a-InGaZnO$_{4}$ model prepared by cooling at 3 K/ps, O atom (bonded to 2 In and 2 Ga; to 2 In and 1 Ga without the defect; 2.59 Å from the defect) at interstitial H (charge -1; as H on metal; nearest metals Ga at 1.8 Å, In at 1.9 Å, Ga at 2.6 Å, In at 2.8 Å and Zn at 3.5 Å) / DFT-r2SCAN (remark: such values missed their lab check; a learned potential made the glass; usually not the lowest form at this charge; includes a lasting rearrangement of the glass) / C_Q(¹⁷O) -2.44 MHz / η (EFG) 0.70
a-In–Ga–Zn–O with cation ratio In:Ga:Zn = 1:4:1, O atom (neighbours Ga at 1.80 Å (which has 4 O), Ga at 1.85 Å (4 O), Ga at 2.30 Å (4 O); 2.71 Å from the defect) at an O vacancy (charge +1; the missing O was bonded to 2 Ga and 1 Zn; nearest metals Ga at 1.7 Å, Ga at 2.5 Å, Zn at 2.6 Å, Ga at 2.9 Å and Ga at 3.5 Å) / HSE06 on r²SCAN geometries (remark: a learned potential made the glass; it may ionize in a larger cell; this form is never the stable one in HSE06) / s-projected atomic spin population (PAW sphere) 0.014 electrons / p component of the local spin magnetization in the PAW sphere 0.027 electrons
α-quartz O$_{2}$Si [P3$_{2}$21, no. 154], complex of Ga replacing Si and Ga replacing Si, charge -1, spin 1/2, about C1 symmetry, nucleus: O with 1 Si at 1.59 Å and 1 Ga at 1.78 Å, 2.84 Å from the atom with the most spin / PBEsol on HSE06 geometries / ¹⁷O isotropic hyperfine coupling constant -3.69 MHz / ¹⁷O dipolar hyperfine coupling T (A∥ = a$_{iso}$ + 2T) -10.7 MHz / ¹⁷O quadrupole coupling constant -4.28 MHz / local spin population from Voronoi analysis 0.066 electrons
Zn$_{2}$SnO$_{4}$ (P$_{4122}$), with 12.5% of Sn replaced by Sb (1.5 × 10^21 cm^-3), without spin-orbit coupling, periodic arrangement of neutral dopant atoms, undoped bulk r2SCAN cell dimensions / TASK on r²SCAN geometries (remark: not checked against measurements) / doping-induced shift of the lowest sublevel of the split valence band edge -0.171 eV / spectral weight of the lowest sublevel of the split valence band edge 18 % / ΔE on doping of the 2nd-lowest split VBM level -0.027 eV / spectral weight in the next-to-lowest level arising from valence band edge splitting 79 %